{"compound": "V_O near the orthorhombic Hf0.5Zr0.5O2(100)/amorphous Al2O3 interface", "system": "4.6 Å into the orthorhombic Hf0.5Zr0.5O2 layer from interface 2, coordinated by 1 Hf plus 2 Zr", "method": "hybrid DFT (HSE06)", "remark": "one site in one model; this method missed its lab check", "unrelaxed +2 → +1 transition level above the valence band of orthorhombic Hf0.5Zr0.5O2 [eV]": 4.74, "Franck-Condon relaxation energy in charge state +1 after the vertical transition from +2 [eV]": 1.14, "unrelaxed +1 → +2 transition level above the valence band of orthorhombic Hf0.5Zr0.5O2 [eV]": 2.42, "Franck-Condon relaxation energy in charge state +2 after the vertical transition from +1 [eV]": 1.18, "ΔQ = (Σ m_i ΔR_i²)^½ between charge states +2 and +1 [amu^½ Å]": 3.7}